Measurements on PbSO4 (Pnma) find a cohesive energy of 2390.4 kJ/mol, or 4.1291 eV per atom (standard enthalpy of atomisation at 298 K). Measurements on PbSO4 (orthorhombic, Pnma) find a density of 6.29 g/cm³ (298 K).
Q: What does PBE give for lead(II) sulfate (space group P3̄m1)?
A: The ρ is 5.13 g/cm^3 and the cohesive energy of the solid is 4.42 eV/atom.

Task: estimate the r²SCAN result for MgAu₂ (space group Cmmm).
Answer: ρ 13.33 g/cm^3, ΔE vs. competing phases 15 meV per atom, cohesive energy of the solid 3.31 eV/atom and density of states at the Fermi level 0.26 per eV per atom

Q: What does r²SCAN give for Cs2Pt (space group Pnma)?
A: The ρ is 6.40 g/cm^3 and the cohesive energy of the solid is 2.47 eV/atom.

Task: estimate the r²SCAN result for HfNS (space group P3̄m1).
Answer: ρ 8.02 g/cm^3, ΔE vs. competing phases 206 meV per atom and cohesive energy of the solid 6.21 eV/atom

Task: estimate the PBE result for Lu3Pd3Ge2Si (space group P-62m).
Answer: ρ 10.22 g/cm^3, ΔE vs. competing phases 7 meV per atom, cohesive energy of the solid 4.90 eV/atom and density of states at the Fermi level 0.54 per eV per atom

Task: estimate the PBE result for Cm2Mo3Si4 (space group P21/c).
Answer: ρ 9.64 g/cm^3, cohesive energy of the solid 5.40 eV/atom and density of states at the Fermi level 0.55 per eV per atom

Task: estimate the r2SCAN+rVV10 result for Co(OH)F (space group Pnma).
Answer: ρ 4.30 g/cm^3 and cohesive energy of the solid 4.31 eV/atom

Experimentally, Na2GeO3 (Cmc21) has a density of 3.31 g/cm³ (orthorhombic).
Q: What does PBE give for sodium germanate (space group Cmc2₁)?
A: The ρ is 3.19 g/cm^3, the ΔE vs. competing phases is -61 meV per atom and the cohesive energy of the solid is 4.32 eV/atom.

Q: What does r²SCAN give for cesium tetrafluoroaurate (space group Pm3̄m)?
A: The ρ is 3.58 g/cm^3, the ΔE vs. competing phases is 51 meV per atom and the cohesive energy of the solid is 3.19 eV/atom.

Task: estimate the PBE result for NiPd₈Al (space group Cmmm).
Answer: ρ 10.59 g/cm^3, ΔE vs. competing phases 10 meV per atom, cohesive energy of the solid 4.05 eV/atom and density of states at the Fermi level 1.22 per eV per atom

Task: estimate the r2SCAN+rVV10 result for MnFeSe2 (space group Cm).
Answer: ρ 4.79 g/cm^3, ΔE vs. competing phases 94 meV per atom and cohesive energy of the solid 4.01 eV/atom

As measured, Sc2Te3 (hexagonal) has a density of 5.29 g/cm³ (298 K). As measured, Sc2Te3 (phase not stated) has a cohesive energy of 4.38 eV per atom (heats of formation).
Q: What does r2SCAN+rVV10 give for scandium(III) telluride (space group R3̄m)?
A: The ρ is 5.24 g/cm^3 and the cohesive energy of the solid is 4.57 eV/atom.

Task: estimate the r2SCAN+U+rVV10 result for ScCrF₅ (space group C2/c).
Answer: ρ 3.23 g/cm^3 and ΔE vs. competing phases 34 meV per atom

Q: What does r²SCAN give for ZrCuB (space group Pmmm)?
A: The ρ is 7.16 g/cm^3, the cohesive energy of the solid is 5.84 eV/atom and the density of states at the Fermi level is 0.24 per eV per atom.

Task: estimate the r2SCAN+U result for CdCr₂TiO₆ (space group R3).
Answer: ρ 5.65 g/cm^3 and ΔE vs. competing phases 57 meV per atom

Experimentally, CuI (marshite, sphalerite type, F-43m) has a density of 5.71 g/cm³ (299 K, X-ray diffraction).
Task: estimate the vdW-DF-cx result for copper iodide (space group P4/nmm).
Answer: ρ 6.19 g/cm^3 and ΔE vs. competing phases 23 meV per atom

Task: estimate the PBE result for CsLuBr₄ (space group I4₁/a).
Answer: ρ 3.80 g/cm^3, ΔE vs. competing phases 79 meV per atom and cohesive energy of the solid 3.53 eV/atom

In experiments on Na4EuSi2S6 (monoclinic), the density is 2.823 g/cm³ (single crystal, calculated from X-ray cell).
Task: estimate the PBE result for Na₄EuSi₂S₆ (space group C2/m).
Answer: ρ 2.76 g/cm^3, ΔE vs. competing phases -4 meV per atom and cohesive energy of the solid 3.79 eV/atom

Measurements on CsMnCl3 (CsMnCl3 I (rhombohedral, 9-layer), R-3m) find a density of 3.48 g/cm³ (immersion).
Q: What does r2SCAN+U give for cesium manganese chloride (space group Pm3̄m)?
A: The ρ is 3.61 g/cm^3 and the ΔE vs. competing phases is 11 meV per atom.

Q: What does PBE give for SmNi₃Sn₂ (space group P6/mmm)?
A: The ρ is 8.62 g/cm^3, the ΔE vs. competing phases is 113 meV per atom and the density of states at the Fermi level is 0.75 per eV per atom.

Task: estimate the r²SCAN result for Mg₄VO₅ (space group Immm).
Answer: ρ 4.02 g/cm^3, ΔE vs. competing phases 11 meV per atom and cohesive energy of the solid 5.39 eV/atom

Task: estimate the PBE result for alpha-cesium chromium trichloride.
Answer: ρ 3.30 g/cm^3, ΔE vs. competing phases 83 meV per atom and cohesive energy of the solid 3.25 eV/atom

Q: What does r²SCAN give for ZrNi₂Be (space group Pnma)?
A: The ρ is 7.27 g/cm^3, the ΔE vs. competing phases is 2 meV per atom, the cohesive energy of the solid is 5.16 eV/atom and the density of states at the Fermi level is 0.48 per eV per atom.

Task: estimate the r2SCAN+rVV10 result for YScH₄Cl₂ (space group Pm).
Answer: ρ 3.30 g/cm^3, ΔE vs. competing phases 79 meV per atom and cohesive energy of the solid 3.86 eV/atom

Q: What does r2SCAN+rVV10 give for Ga3SbTe3 (space group Cm)?
A: The ρ is 5.61 g/cm^3, the ΔE vs. competing phases is 40 meV per atom and the cohesive energy of the solid is 3.09 eV/atom.

Task: estimate the r²SCAN result for Mn₂CoNiGe₂ (space group P6̄m2).
Answer: ρ 8.05 g/cm^3, ΔE vs. competing phases 34 meV per atom, cohesive energy of the solid 4.18 eV/atom and density of states at the Fermi level 0.45 per eV per atom

Task: estimate the r²SCAN result for LiMnOCl (space group C2/m).
Answer: ρ 3.53 g/cm^3 and cohesive energy of the solid 4.07 eV/atom

In experiments on Ce2C3 (I-43d), the density is 6.97 g/cm³.
Q: What does r²SCAN give for cerium sesquicarbide (space group I4̄3d)?
A: The ρ is 7.08 g/cm^3, the ΔE vs. competing phases is -51 meV per atom, the cohesive energy of the solid is 6.53 eV/atom and the density of states at the Fermi level is 0.70 per eV per atom.

Task: estimate the r²SCAN result for digadolinium carbide (space group Fd3̄m).
Answer: ρ 7.77 g/cm^3, ΔE vs. competing phases -123 meV per atom, cohesive energy of the solid 5.57 eV/atom and density of states at the Fermi level 0.20 per eV per atom

Q: What does r²SCAN give for Mo₂BP (space group Amm2)?
A: The ρ is 7.86 g/cm^3, the ΔE vs. competing phases is 85 meV per atom, the cohesive energy of the solid is 5.74 eV/atom and the density of states at the Fermi level is 0.43 per eV per atom.

Task: estimate the r2SCAN+U result for LiBeMoO₃ (space group P6₃mc).
Answer: ρ 5.13 g/cm^3, ΔE vs. competing phases 145 meV per atom and density of states at the Fermi level 0.06 per eV per atom

Task: estimate the r²SCAN result for BaPt₂Cu₃ (space group P6/mmm).
Answer: ρ 11.12 g/cm^3, cohesive energy of the solid 4.49 eV/atom and density of states at the Fermi level 0.26 per eV per atom